Formula  Space group  System  Method  Remark  Result
ZrRuIn  Cmcm  (001) surface, 11.0 Å film  WC  -  density of states within about 0.2 eV of the Fermi level 0.873 states/eV per atom
rhombohedral HfS2  R-3m  -  r²SCAN+rVV10  -  mean electron effective mass 0.47 electron masses
rhombohedral CaS2C2O6F6  R-3  -  HSEsol  -  calculated smallest direct gap 8.523 eV
Co3NiO8  R-3m  sheet, 2 layers  rVV10  -  density of states within about 0.2 eV of the Fermi level 0.669 states/eV per atom; spin polarisation near the Fermi level -78.77 %; largest spin moment on one atom 0.730 μB
orthorhombic HfTaGa  Ima2  -  PET-OMat-S (machine-learned potential)  -  shear modulus (Hill average) 74.22 GPa; Young's modulus (Hill average) 190.5 GPa; Poisson's ratio (Hill average) 0.283; longitudinal speed of sound in a polycrystal 4.354 km/s; transverse speed of sound in a polycrystal 2.393 km/s; elastic Debye temperature 301.2 K
tetragonal ordered Zr0.25Ti0.75Fe  P4/mmm  neutral Ti_Zr, 32-atom supercell, elemental reference states  OFR2  doubtful: it includes the strain energy of another functional's geometry  formation energy -0.60 eV
NbCoAl  Pnma  (001) surface, 10.9 Å film  DFT-r2SCAN  -  mean distance to the nearest neighbour 2.368 Å; distance between the film's outermost nuclei 9.364 Å; shortest distance between two atoms 2.248 Å
monoclinic Y4OsBr4  C2/c  Co_Os, substituted fraction x = 1/4  vdW-DF2  -  net spin moment of the cell 1.001 μB; largest spin moment on one atom 0.899 μB